Computed values

DFT (PBE) run on Cu3Au-type Pt3Mn, P = 3 GPa finished: electronic density of states near the Fermi level (within about 0.2 eV) = 0.789 states/eV per atom, ⟨v_F⟩ = 4.170 10⁵ m/s, spin polarisation near the Fermi level = 29.01 %, maximum atom-resolved spin moment = 3.720 μ_B [measured: Pt3Mn (Cu3Au type, Pm-3m) at ambient pressure: ordered moment 3.6 μB (for Mn, 77 K, neutron diffraction and magnetization)]
DFT (PBE) run on NbN in P63mc finished: electronic density of states near the Fermi level (within about 0.2 eV) = 0.294 states/eV per atom, ⟨v_F⟩ = 3.217 10⁵ m/s, energy difference ΔE vs. the rock salt (B1) structure = 211.9 meV/atom
DFT (PBEsol) run on manganese nickel phosphide MnNiP in P-62m, hexagonal, (11-20)-plane biaxial strain: -0.8% finished: electronic density of states near the Fermi level (within about 0.2 eV) = 0.621 states/eV per atom, spin polarisation near the Fermi level = -65.50 %, maximum atom-resolved spin moment = 2.249 μ_B, E_strain = 1.603 meV/atom, avg. in-plane stress (+ = tension) = -2.615 GPa
RPBE+SOC run on TaNbVC2 in R3m finished: electronic density of states near the Fermi level (within about 0.2 eV) = 0.401 states/eV per atom
DFT (LDA) run on Ba2ZrTiSe6 in Pmm2, at 6 GPa (remark: doubtful: the k-mesh, or the interpolation on it, may be too coarse) finished: electronic density of states near the Fermi level (within about 0.2 eV) = 0.153 states/eV per atom
WC run on tantalum vanadium nitride TaVN2 in P-6m2, hexagonal, (10-10)-plane biaxial strain: +2.4% (remark: doubtful) finished: electronic density of states near the Fermi level (within about 0.2 eV) = 0.079 states/eV per atom
DFT (LDA) run on Nb finished: electronic density of states near the Fermi level (within about 0.2 eV) = 1.441 states/eV per atom, ⟨v_F⟩ = 5.865 10⁵ m/s
PBE+D3(BJ) run on Li2Ga2Se3Te in P3m1, on the lattice of In2Ga2Se3Te finished: electronic density of states near the Fermi level (within about 0.2 eV) = 0.411 states/eV per atom
DFT (PBEsol) run on bcc Fe in Im-3m finished: electronic density of states near the Fermi level (within about 0.2 eV) = 0.942 states/eV per atom, ⟨v_F⟩ = 4.122 10⁵ m/s, spin polarisation near the Fermi level = 46.09 %, G_H = 104.6 GPa, Young's modulus E in the Hill approximation = 270.7 GPa, elastic constant C11 = 317.9 GPa [measured: shear modulus 80 GPa (α, 298 K), Young's modulus 200 GPa (α), C11 228 GPa (single crystal, 298 K, adiabatic)]
DFT (PBE) run on TiGeSi in F222, +3% uniaxial strain along [001] finished: electronic density of states near the Fermi level (within about 0.2 eV) = 0.408 states/eV per atom, longitudinal stress in uniaxial tension (+) or compression (−) = 8.942 GPa
WC run on NbSiC2 in P3m1, trigonal finished: electronic density of states near the Fermi level (within about 0.2 eV) = 0.383 states/eV per atom
LAK run on NbAl intermetallic in Cmme, orthorhombic finished: electronic density of states near the Fermi level (within about 0.2 eV) = 0.474 states/eV per atom, ⟨v_F⟩ = 5.064 10⁵ m/s